Calculated properties

With DFT-PBE, we obtain for MgGeV2O8 [Amm2] (remark: doubtful) an average electron effective mass of 1.48 m_0.
Calculations on In4Se3S [P3m1] with PBE+D3(BJ) yield an average electron effective mass of 0.09 m_0.
With TPSS, we obtain for zincblende cadmium(II) sulfide (biaxial ε∥ = +3%, (111) plane) an average electron effective mass of 0.13 m_0. In experiments on unstrained CdS (P63mc), the electron mass is 0.2 m_e (300 K).
Calculations on cubic diantimony trioxide (Sb2O3) [#227] with DFT (LDA) yield an average electron effective mass of 0.67 m_0.
With DFT-PBE, we obtain for orthorhombic Br2Cl3Cs2IPb2 [#25] (biaxial ε∥ = -1%, (001) plane) an average electron effective mass of 0.26 m_0.
With DFT-PBE, we obtain for orthorhombic MgO2Zn [#31] (+2% uniaxial strain parallel to [010]) an average electron effective mass of 0.28 m_0.
Calculations on tetragonal Al2GaInN4 [#111] (-1.6% uniaxial strain parallel to [001]) with DFT-PBEsol yield an average electron effective mass of 0.21 m_0.
With GLLB-SC, we obtain for trigonal Al4SSeTe2 [#156] (+2% uniaxial strain parallel to [1-100]) an average electron effective mass of 0.43 m_0.